crystal, space group, theory, density of states within about 0.4 eV of the Fermi level [states/eV per atom]
HfZr3N4, P-3m1, GGA-PBEsol, 0.258